Simulation summary

Calculations on H2 adsorbed on amorphous SiO2 with 4.1 OH per nm², carrying the product of O-H* + Ru(EtCp)(dmpd) → O-Ru(EtCp)* + Hdmpd (cell footprint 1.45 nm², gas pressure set to 10 Pa) with transition-state theory on r2SCAN+rVV10 (remark: not checked against measurements; one patch of a glass that a learned potential made; the precursor's own reaction is doubtful; the slab has a lower form) yield a log10 of the equilibrium fractional coverage by the intact molecule, ignoring reactions (250 °C) of -6.9.
With transition-state theory on r2SCAN+rVV10, we obtain for aniline adsorbed on AlN(0001) fully covered by NH$_{2}$ and NH$_{3}$ in a 3:1 ratio, one per top Al site (cell footprint 1.00 nm², gas pressure set to 10 Pa) (remark: not checked against measurements; the polar slab has an unscreened field) a log10 of the equilibrium fractional coverage by the intact molecule, ignoring reactions (250 °C) of -7.0.
Calculations on bis(tert-butylimido)bis(dimethylamido)molybdenum adsorbed on amorphous Si3N4 with 4.3 NH2 and 4.3 NH per nm² (2.33 nm² cell, gas at 10 Pa) with transition-state theory on optB88-vdW//r2SCAN+rVV10 (remark: not checked against measurements; one patch of a glass that a learned potential made; the slab has a lower form) yield a log10 of the equilibrium fractional coverage by the intact molecule, ignoring reactions (250 °C) of -3.4.
With transition-state theory on HSE06-D3(BJ)//r2SCAN+rVV10, we obtain for GeCl4 adsorbed on p(2×2) asymmetric-dimer structure of clean Si$_{0.5}$Ge$_{0.5}$(100) (cell footprint 1.22 nm², gas pressure set to 10 Pa) (remark: not checked against measurements; one random arrangement of the alloy) a log10 of the equilibrium fractional coverage by the intact molecule, ignoring reactions (250 °C) of -6.0.
With transition-state theory on HSE06-D3(BJ)//r2SCAN+rVV10, we obtain for MoF6 adsorbed on amorphous Al2O3 with 7.2 F per nm² (1.11 nm² cell, gas at 10 Pa) (remark: not checked against measurements; a lower, reacted state exists; includes a rearrangement of the surface; one patch of a glass that a learned potential made; the slab has a lower form) a log10 of the equilibrium fractional coverage by the intact molecule, ignoring reactions (250 °C) of 0.0.
With transition-state theory on r2SCAN+rVV10, we obtain for trimethylindium adsorbed on amorphous HfO$_{2}$ with 6.7 OH per 100 Å² of surface (cell footprint 1.19 nm², gas pressure set to 10 Pa) (remark: not checked against measurements; one patch of a glass that a learned potential made) a log10 of the equilibrium fractional coverage by the intact molecule, ignoring reactions (250 °C) of -2.9.
With transition-state theory on rev-vdW-DF2//r2SCAN+rVV10, we obtain for pentakis(dimethylamido)tantalum adsorbed on a full inhibitor layer of aniline (bound by aniline → C6H6N* + ½ H2; 2.0 per nm²), less one molecule per cell, on bare tungsten(110) (cell footprint 1.48 nm², gas pressure set to 10 Pa) (remark: not checked against measurements; with estimated vibrations) a log10 of the equilibrium fractional coverage by the intact molecule, ignoring reactions (250 °C) of -6.8.
Calculations on MoOCl4 adsorbed on a full inhibitor layer of butanethiol (bound by BuSH → C4H9S* + ½ H2; 5.6 per nm²), less one molecule per cell, on TiN (100), bare (cell footprint 1.78 nm², gas pressure set to 10 Pa) with transition-state theory on optB88-vdW//r2SCAN+rVV10 (remark: not checked against measurements; it binds more strongly between the inhibitors; rates may be too high at low temperature; the adsorbed precursor is ionized, so this holds only at about one per cell; the reference layer relaxed to a lower form; with estimated vibrations) yield a log10 of the equilibrium fractional coverage by the intact molecule, ignoring reactions (400 °C) of -3.6.
With transition-state theory on rev-vdW-DF2//r2SCAN+rVV10, we obtain for MoO2Cl2 adsorbed on a full inhibitor layer of methoxytrimethylsilane (bound by SiMe3(OMe) → SiC4H11O* + ½ H2; 2.6 per nm²) on bare molybdenum(110) (cell footprint 1.54 nm², gas pressure set to 10 Pa) (remark: not checked against measurements; with estimated vibrations) a log10 of the equilibrium fractional coverage by the intact molecule, ignoring reactions (400 °C) of 0.0.
With transition-state theory on rev-vdW-DF2//r2SCAN+rVV10, we obtain for tricarbonyl(trimethylenemethane)ruthenium adsorbed on a full inhibitor layer of butylphosphonic acid (bound by BuPO3H2 + H* → PC4H10O3* + H2; 5.1 per nm²) on Si(100)-(2×1) with H-Si-Si-H surface dimers (one H per dimer atom) (cell footprint 1.18 nm², gas pressure set to 10 Pa) (remark: not checked against measurements; with estimated vibrations) a log10 of the equilibrium fractional coverage by the intact molecule, ignoring reactions (250 °C) of -9.7.
With transition-state theory on rev-vdW-DF2//r2SCAN+rVV10, we obtain for aniline adsorbed on RuO$_{2}$ (110), bare (cell footprint 1.18 nm², gas pressure set to 10 Pa) (remark: this method missed its lab check on desorption; its electronic state is in doubt; r2SCAN+rVV10's magnetism here may be an artefact) a log10 of the equilibrium fractional coverage by the intact molecule, ignoring reactions (250 °C) of 0.0.
Calculations on RuO4 adsorbed on a full inhibitor layer of iodoethane (bound by EtI → C2H5* + I*; 2.7 per nm²), less one molecule per cell, on bare copper(111) (cell footprint 1.48 nm², gas pressure set to 10 Pa) with transition-state theory on optB88-vdW//r2SCAN+rVV10 (remark: not checked against measurements; with estimated vibrations) yield a log10 of the equilibrium fractional coverage by the intact molecule, ignoring reactions (250 °C) of 0.0.
With transition-state theory on rev-vdW-DF2//r2SCAN+rVV10, we obtain for tetrakis(dimethylamido)hafnium adsorbed on bare WC(0001), ending in W (cell footprint 0.88 nm², gas pressure set to 10 Pa) (remark: not checked against measurements) a log10 of the equilibrium fractional coverage by the intact molecule, ignoring reactions (250 °C) of 0.0.
Calculations on RuO4 adsorbed on a full inhibitor layer of benzotriazole (bound by benzotriazole → C6H5N3*; 1.9 per nm²) on bare ruthenium(0001) (cell footprint 1.57 nm², gas pressure set to 10 Pa) with transition-state theory on r2SCAN+rVV10 (remark: not checked against measurements; with estimated vibrations) yield a log10 of the equilibrium fractional coverage by the intact molecule, ignoring reactions (250 °C) of 0.0.
Calculations on HfCl4 adsorbed on a full inhibitor layer of butylphosphonic acid (bound by BuPO3H2 + OH* → PC4H10O3* + H2O; 3.4 per nm²), less one molecule per cell, on amorphous TiO$_{2}$ with 4.1 OH per 100 Å² of surface (cell footprint 1.46 nm², gas pressure set to 10 Pa) with transition-state theory on ωB97M-V//r2SCAN+rVV10 (remark: not checked against measurements; a better pose may have been missed; one patch of a glass that a learned potential made; the reference layer relaxed to a lower form; with estimated vibrations) yield a log10 of the equilibrium fractional coverage by the intact molecule, ignoring reactions (250 °C) of -0.1.
With transition-state theory on rev-vdW-DF2//r2SCAN+rVV10, we obtain for MoO2Cl2 adsorbed on a full inhibitor layer of bis(dimethylamino)dimethylsilane (bound by SiMe2(NMe2)2 + H* → SiC4H12N* + C2H7N; 2.3 per nm²) on hydroxylated m-ZrO$_{2}$(-111), bridging OH coverage 4.5 nm⁻² (cell footprint 1.33 nm², gas pressure set to 10 Pa) (remark: not checked against measurements; the reference layer relaxed to a lower form; with estimated vibrations) a log10 of the equilibrium fractional coverage by the intact molecule, ignoring reactions (400 °C) of -11.2.
With transition-state theory on r2SCAN+rVV10, we obtain for H2 adsorbed on amorphous WO3 with 4.1 OH per nm² (a model of tungsten's native oxide), carrying the product of O-H* + MoO2Cl2 → O-MoO2Cl* + HCl (cell footprint 1.46 nm², gas pressure set to 10 Pa) (remark: not checked against measurements; one patch of a glass that a learned potential made; the precursor's own reaction is doubtful) a log10 of the equilibrium fractional coverage by the intact molecule, ignoring reactions (250 °C) of -7.2.